DFT results

With r²SCAN+rVV10, we obtain for the reaction La-O + H2O → La-OH + H-O of one molecule with one La-O bond in amorphous-phase LaAlO$_3$ (at one 2.67 Å bond picked as typical, with the attacked La bonded to 7 O, and the leaving O to 1 Al and 3 La at angles of 100°, 102° and 103° to the bond, before the molecule comes) (remark: a learned potential made the glass) an atoms-in-molecules (AIM) charge on the La undergoing attack of 2.15 e and a net Bader charge on the departing O of -1.54 e.